First-principles data

a NbZrCN(110) slab (P4/mmm) (6.7 Å film) was studied in DFT-LDA, where its electron work function equals 3.2 eV.

Within DFT (PBE), the (010) surface of FeB-type HfSi (Pnma) (7.6 Å film) is found to have an electron work function of 3.6 eV.

An ultrathin sheet of CrPI (R3m) (1 layer) was studied in rev-vdW-DF2 (remark: doubtful), where its electron work function equals 4.6 eV.

Within DFT (PBE), a CoWP(010) slab (Pnma) (3.8 Å film) is found to have an electron work function of 4.5 eV.